First-principles data

Formula, Symmetry, System, Functional, E_form [eV]
CoSb3 (cobalt triantimonide), Im-3, "neutral antisite Sb on the Co sublattice (Sb_{Co}), Sb-rich environment, 32 atoms per supercell", SevenNet-0 (machine-learned potential), 1.53
TaSiAs, P4/nmm, "neutral Si vacancy (V_{Si}), supercell size: 24 atoms, reference: pure elements", PET-OMAD-S (machine-learned potential), 1.94